First-principles data

According to GGA-PBEsol, Pb1 S3 Te1 Zn3 [No. 160] has a formation enthalpy of -0.5 eV per atom.
According to GGA-PBEsol, Ga3 Ti2 Zn1 [No. 65] has a near-Fermi-level density of states (DOS, window half-width ≈ 0.2 eV) of 0.441 states/eV per atom, a polycrystalline shear modulus in the Voigt-Reuss-Hill approximation of 78.75 GPa, an E_Hill of 194.0 GPa, a ν_VRH of 0.232, an isotropic aggregate VP of 5.727 km s⁻¹ and a transverse sound velocity vt of the polycrystalline aggregate of 3.384 km s⁻¹.